Simulation summary

r²SCAN+rVV10 gives ScAlCO in P-3m1 a calculated derivative of the energy gap with respect to ln V of 0.64 eV, a band gap pressure coefficient of -3.4 meV per GPa and a calculated direct-gap volume deformation potential a_V of -0.73 eV. DFT-r2SCAN gives monoclinic Cu3O2Rb in C2/c a calculated derivative of the energy gap with respect to ln V of -0.73 eV, a band gap pressure coefficient of 54.3 meV per GPa and a calculated direct-gap volume deformation potential a_V of -0.73 eV.